DFT results

Task: estimate the r2SCAN-D4//ωB97X-D3(BJ) result for the gas-phase reaction Mo((CH3)3CN)2(N(CH3)2)2 + SiH3OH → Mo((CH3)3CNH)((CH3)3CN)(N(CH3)2)2(OSiH3) (second reactant: a molecular model of a lone silanol, in its smallest model; surface modeled: silica) (remark: not checked against measurements).
Answer: reaction enthalpy at 298 K -57.6 kJ/mol

Task: estimate the RPBE + transition-state theory with a kT/h prefactor result for an O vacancy close to the SiO2/Al0.25Ga0.75N interface for the two polar orientations of Al0.25Ga0.75N (5.9 Å into the amorphous SiO2 from interface 1, the metal face, (0001), of Al0.25Ga0.75N against SiO2, total charge 0, reaction: among the atoms of Si-Si + H2, a step that breaks H-H and forms Si-H and Si-H) (remark: one path at one site in one model; a more direct path may be much lower; may include a change elsewhere in the stack; the reactants have a lower arrangement; not checked against measurements).
Answer: log10 of the zero-point-corrected forward rate per second (at 125 °C) -7.7 and log10 of the zero-point-corrected forward rate per second (at 400 °C) 0.9

Task: estimate the r2SCAN + T-matrix and Boltzmann transport result for Mo replacing In in indium mononitride (InN) (+3 charge state, 1 × 10²⁰ defects per cm³, excluding scattering by free carriers, isotropic average) (remark: this method missed its lab check on dopants that give free carriers; the defect's scattering is probably a little low; the change in the bonds probably reaches beyond the atoms calculated).
Answer: lattice thermal conductivity at 300 K (with only the defect's force-constant change) 52.7 W/(m K)

Task: estimate the r2SCAN result for a single Ni interstitial in H-free a-SiOC containing 9% C (in the +1 charge state, mean over the most stable site of each cell) (remark: this method missed its lab check; the glass is a bond-switching model).
Answer: distance from Ni to its nearest atom 1.93 Å

Q: What does LAK with a full core hole on r2SCAN geometries give for an O atom (neighbours Ga at 1.93 Å (which has 5 O), Zn at 2.00 Å (4 O), In at 2.10 Å (5 O)) in amorphous oxide with a metal composition of In:Ga:Zn = 2:1:2 (no defects, quench #7, broadening = 1 eV, energy calibrated to expt. ZnO peak) (remark: such values missed their lab check; a learned potential made the glass)?
A: The onset of the O K-edge absorption (where the cross-section reaches 0.25 Mb) is 531.69 eV, the centroid of the O K-edge absorption (over 528 to 548 eV) is 538.65 eV, the peak energy of the O K-edge absorption (1st of 3 peaks) is 534.1 eV, the peak energy of the O K-edge absorption (2nd of 3 peaks) is 538.1 eV and the peak energy of the O K-edge absorption (3rd of 3 peaks) is 540.5 eV.

Task: estimate the PBEsol on HSE06 geometries result for La replacing Zr in hafnium zirconate (HfZrO4) (space group Pc) (polar orthorhombic phase, Hf and Zr in alternate (001) planes, charge +1, spin 1, about C1 symmetry, nucleus: Zr with 7 O at 2.02 to 2.28 Å, 7.23 Å from the atom with the most spin) (remark: a lower, rearranged state exists; the defect's images may have set the spin's place; the isotropic part lacks core polarization).
Answer: axial ⁹¹Zr hyperfine coupling b (A∥ = a + 2b) -0.46 MHz

Task: estimate the B2GP-PLYP-D3(BJ)//ωB97X-D3(BJ) result for non-attaching electron-impact ion-pair formation YCl3(thf) → YCl3⁻ + THF⁺ in the gas phase (thf: tetrahydrofuran) (remark: not checked against measurements).
Answer: thermochemical threshold energy at 0 K 9.50 eV

Q: What does r2SCAN on r2SCAN+rVV10 geometries give for a C atom (in C10H26MoN3O; bonded to 3 H and N; one of 2 alike) of the adsorbed product of the step O-Mo(NtBu)2(NMe2)* + H2O → O-Mo(NtBu)(NHtBu)(NMe2)(OH)* (earlier: Mo(NtBu)2(NMe2)2 binds at O-H and loses NMe2 as HNMe2) on α-cristobalite SiO2 (101) with silanol number αOH = 4.9 nm⁻² (single silanols) (at a coverage of 0.61/nm²) (remark: the product may have lower forms)?
A: The Bader charge of C (ground state) is 0.32 e, the Bader charge of C (with the core hole, counting its charge) is -0.77 e, the adsorbate's gain of Bader electrons with the core hole (which overstates the charge transfer) is 0.10 and the range of the initial-state C 1s shifts over the like atoms (highest less lowest) is 0.13 eV.

Q: What does r2SCAN+rVV10 give for the band of the rock of CH3 bonded to N (mixed with the antisymmetric N-C stretch of CH3 bonded to N; the 3rd highest in wavenumber of 3 such; 2 modes per cell) at the reacting site after the step HfCp(NMe2)3 → Hf(C5H5)(NMe2)2* + NMe2* on Si(100)-p(2×2) (clean, buckled dimers) (supercell cross-section 1.2 nm²) (remark: the product may have lower forms)?
A: The share of the named motion in the band is 69 %.

Task: estimate the harmonic transition-state theory on RPBE//rev-vdW-DF2 result for the reaction Ir(C2H4)2(acac)* → Ir(CH3C(O)CHC(CH2)O)(C2H4)2* + H* on Ir(100) (acac: acetylacetonate) (remark: a bond is so stretched that an adsorbate may be little more than its pieces; it probably has a faster way to split).
Answer: log10 of the backward rate constant in s⁻¹ (300 °C, per site at unit coverages) -2.6

Task: estimate the PBE0-D3(BJ)//ωB97X-D3(BJ) result for the gas-phase dissociative electron attachment e⁻ + ScCl2(OSiMe3) → ScCl2 + OSiMe3⁻ (remark: not checked against measurements).
Answer: thermochemical threshold energy at 0 K 3.02 eV

Task: estimate the r2SCAN+rVV10 result for the reaction C-C + HBr → C-Br + H-C of one molecule with one C-C bond in C96H54 model of a-C:H at 36 at% H (at one 1.58 Å bond picked for a low transition state, with the attacked C bonded to 1 H and 2 C, and the leaving C to 4 C at angles of 91°, 113° and 133° to the bond) (remark: the glass is a bond-switching model; the highest of 2 saddles).
Answer: zero-point correction to the transition-state energy (relative to the free gas and the empty glass) -0.04 eV